Calculated properties

[HSE06] Al4AsPSb2 (space group Cm): calculated band gap = 1.14 eV